Simulation summary

compound  space group  case  theory  remark  formation energy [eV/atom]
Zr2Ti2Te3Se4S  Pm  -  r2SCAN+D3(BJ)  -  -1.26
GaSn2Bi  I-42d  -  HSE06  -  0.04
Sr3Pd2As3  Cmcm  -  MS1  doubtful: it includes the strain energy of another functional's geometry  -1.02
VMo4  R-3m  -  PBEsol  -  -0.09
ZrTaTiWC4  Cm  -  PET-OMat-S (machine-learned potential)  -  -0.61
Hf2RuSi2  P4/mbm  -  r2SCAN  -  -0.93
TiVO4  C2221  -  r2SCAN+D3(BJ)  doubtful: it includes the strain energy of another functional's geometry  -2.95
NbMoSe2Te2  Cm  -  rev-vdW-DF2  -  -0.53
CaGa2Al2  P4/nmm  -  rVV10  doubtful: it includes the strain energy of another functional's geometry  -0.29
Ti2CAs  R-3m  -  r2SCAN  -  -0.96
Ca3PCl3  Pm-3m  -  LAK  -  -2.35
TlPbBr3  Cmcm  -  PET-OMat-S (machine-learned potential)  -  -1.06
Sc2Pt4AlGe  Amm2  -  optB88-vdW  doubtful: it includes the strain energy of another functional's geometry  -1.08
La6SbBi3As2  C2  -  vdW-DF2  doubtful: it includes the strain energy of another functional's geometry  -1.18
CuIn4AlSe8  P-42m  -  PBEsol  -  -0.52
TaTe3  P21/m  sheet, layer count 1  rVV10  -  -0.11